With HSE06, we obtain for the Zr_La-Hᵢ complex in A-La₂O₃ (charge +1, spin 1/2, about C1 symmetry, nucleus: La with 7 O at 2.34 to 2.84 Å, 4.78 Å from the atom with the most spin) (remark: hardly checked against measurements for such a metal; this charge is never the stable one; the isotropic part lacks core polarization) a ¹³⁹La A-tensor principal component (smallest in magnitude) of 40.9 MHz, an intermediate-magnitude principal value of the ¹³⁹La hyperfine tensor of 42.6 MHz and a largest-magnitude principal value of the HFC tensor A(¹³⁹La) of 43.9 MHz.
Calculations on the La_Al-Zr_Al complex in α-Al₂O₃ (charge -1, spin 1, about C1 symmetry, nucleus: La with 8 O at 2.16 to 3.06 Å, part of the defect, 2.79 Å from the atom with the most spin) with HSE06 (remark: hardly checked against measurements for such a metal; the orbital term is left out, and may be large; the isotropic part lacks core polarization) yield a ¹³⁹La A-tensor principal component (smallest in magnitude) of 31.8 MHz, an intermediate-magnitude principal value of the ¹³⁹La hyperfine tensor of 34.7 MHz and a largest-magnitude principal value of the HFC tensor A(¹³⁹La) of 71.9 MHz.
Calculations on the La_Zr-N_O complex in m-ZrO₂ (charge +1, spin 1/2, on the O site with 3 Zr at a mean 2.09 Å, about C1 symmetry, nucleus: La with 6 O at 2.24 to 2.44 Å and 1 N at 2.94 Å, part of the defect, 2.94 Å from the atom with the most spin) with HSE06 (remark: the isotropic part lacks core polarization) yield a ¹³⁹La A-tensor principal component (smallest in magnitude) of 0.40 MHz, an intermediate-magnitude principal value of the ¹³⁹La hyperfine tensor of -2.08 MHz and a largest-magnitude principal value of the HFC tensor A(¹³⁹La) of -3.75 MHz.